Computed values

NbTi₃C₄ in Cmmm; DFT-r2SCAN; rms displacement along one axis at 298 K (Ti): 0.052 Å; rms displacement along one axis at 298 K (Nb): 0.049 Å; rms displacement along one axis at 298 K (C): 0.057 Å
Cu₈O₇ in I-4m2; DFT-r2SCAN; rms displacement along one axis at 298 K (Cu): 0.099 Å; rms displacement along one axis at 298 K (O): 0.102 Å
SrN in C2/m; DFT-r2SCAN; rms displacement along one axis at 298 K (Sr): 0.091 Å; rms displacement along one axis at 298 K (N): 0.106 Å
Y₂P₄O₁₃ in C222₁; DFT-r2SCAN; rms displacement along one axis at 298 K (Y): 0.075 Å; rms displacement along one axis at 298 K (P): 0.077 Å; rms displacement along one axis at 298 K (O): 0.111 Å
Cd₂HgSeS₂ in Cmc2₁; r2SCAN+rVV10; rms displacement along one axis at 298 K (Hg): 0.186 Å; rms displacement along one axis at 298 K (Cd): 0.146 Å; rms displacement along one axis at 298 K (Se): 0.140 Å; rms displacement along one axis at 298 K (S): 0.129 Å
SnZnAs₂ in R3m; r2SCAN+rVV10; rms displacement along one axis at 298 K (Zn): 0.119 Å; rms displacement along one axis at 298 K (Sn): 0.103 Å; rms displacement along one axis at 298 K (As): 0.104 Å
Ga2Te3 in Cc; r2SCAN+rVV10; rms displacement along one axis at 298 K (Ga): 0.117 Å; rms displacement along one axis at 298 K (Te): 0.117 Å
CuAgSb₂Se₄ in C2; r2SCAN+rVV10; rms displacement along one axis at 298 K (Ag): 0.170 Å; rms displacement along one axis at 298 K (Cu): 0.145 Å; rms displacement along one axis at 298 K (Sb): 0.125 Å; rms displacement along one axis at 298 K (Se): 0.123 Å
PtNa₂F₆ in P321; DFT-r2SCAN; rms displacement along one axis at 298 K (Na): 0.136 Å; rms displacement along one axis at 298 K (Pt): 0.116 Å; rms displacement along one axis at 298 K (F): 0.157 Å
SnCdCu₂Te₂S₂ in Fmm2; r2SCAN+rVV10; rms displacement along one axis at 298 K (Cu): 0.143 Å; rms displacement along one axis at 298 K (Cd): 0.136 Å; rms displacement along one axis at 298 K (Sn): 0.107 Å; rms displacement along one axis at 298 K (Te): 0.114 Å; rms displacement along one axis at 298 K (S): 0.111 Å
Bi2NiInO6 in Pc; r2SCAN+U; rms displacement along one axis at 298 K (Bi): 0.076 Å; rms displacement along one axis at 298 K (Ni): 0.070 Å; rms displacement along one axis at 298 K (In): 0.070 Å; rms displacement along one axis at 298 K (O): 0.088 Å
In₄MnAgS₈ in R3m; DFT-r2SCAN; rms displacement along one axis at 298 K (Ag): 0.135 Å; rms displacement along one axis at 298 K (Mn): 0.107 Å; rms displacement along one axis at 298 K (In): 0.112 Å; rms displacement along one axis at 298 K (S): 0.107 Å
W₃Gd₂O₁₂ in Pbcn; DFT-r2SCAN; rms displacement along one axis at 298 K (Gd): 0.109 Å; rms displacement along one axis at 298 K (W): 0.120 Å; rms displacement along one axis at 298 K (O): 0.188 Å
ZnCaO₂ in Pna2₁; DFT-r2SCAN; rms displacement along one axis at 298 K (Ca): 0.112 Å; rms displacement along one axis at 298 K (Zn): 0.097 Å; rms displacement along one axis at 298 K (O): 0.107 Å
MnInAlSe4 in I-4; r2SCAN+rVV10; rms displacement along one axis at 298 K (Mn): 0.124 Å; rms displacement along one axis at 298 K (In): 0.116 Å; rms displacement along one axis at 298 K (Al): 0.115 Å; rms displacement along one axis at 298 K (Se): 0.116 Å
Ag₂TeSeS₂ in Cc; r2SCAN+rVV10; rms displacement along one axis at 298 K (Ag): 0.193 Å; rms displacement along one axis at 298 K (Te): 0.127 Å; rms displacement along one axis at 298 K (Se): 0.137 Å; rms displacement along one axis at 298 K (S): 0.142 Å
Cd₂Si₂As₃P in C2; DFT-r2SCAN; rms displacement along one axis at 298 K (Cd): 0.118 Å; rms displacement along one axis at 298 K (Si): 0.087 Å; rms displacement along one axis at 298 K (As): 0.092 Å; rms displacement along one axis at 298 K (P): 0.091 Å
TlK₂Br₃ in Immm; r2SCAN+rVV10; rms displacement along one axis at 298 K (K): 0.173 Å; rms displacement along one axis at 298 K (Tl): 0.180 Å; rms displacement along one axis at 298 K (Br): 0.176 Å
Cd₄MgTe₅ in R3m; r2SCAN+rVV10; rms displacement along one axis at 298 K (Mg): 0.149 Å; rms displacement along one axis at 298 K (Cd): 0.163 Å; rms displacement along one axis at 298 K (Te): 0.141 Å
AlInMgF₆ in P312; DFT-r2SCAN; rms displacement along one axis at 298 K (Mg): 0.112 Å; rms displacement along one axis at 298 K (In): 0.179 Å; rms displacement along one axis at 298 K (Al): 0.106 Å; rms displacement along one axis at 298 K (F): 0.130 Å
MnZn₄Te₅ in I-4; r2SCAN+rVV10; rms displacement along one axis at 298 K (Zn): 0.126 Å; rms displacement along one axis at 298 K (Mn): 0.125 Å; rms displacement along one axis at 298 K (Te): 0.109 Å
BaGeIrO₆ in P312; DFT-r2SCAN; rms displacement along one axis at 298 K (Ba): 0.095 Å; rms displacement along one axis at 298 K (Ge): 0.072 Å; rms displacement along one axis at 298 K (Ir): 0.067 Å; rms displacement along one axis at 298 K (O): 0.090 Å
Pt₃Rb₂S₄ in Fmmm; r2SCAN+rVV10; rms displacement along one axis at 298 K (Rb): 0.160 Å; rms displacement along one axis at 298 K (Pt): 0.117 Å; rms displacement along one axis at 298 K (S): 0.127 Å
IrLaP in I4₁md; DFT-r2SCAN; rms displacement along one axis at 298 K (La): 0.083 Å; rms displacement along one axis at 298 K (Ir): 0.082 Å; rms displacement along one axis at 298 K (P): 0.084 Å